Calculated properties

Compound & Symmetry & System & Method & C$_Q$(¹⁴N) [MHz] & net spin within the atom's Voronoi cell [electrons] \\
\hline
wurtzite AlN & P63mc & Os on Al's site, charge +2, spin 1/2, about Cs symmetry, nucleus: N with 1 Os at 1.88 Å and 3 Al at 1.95 to 1.98 Å, 1.88 Å from the atom with the most spin, mean of 2 alike & r²SCAN on HSE06 geometries & 1.50 & 0.095 \\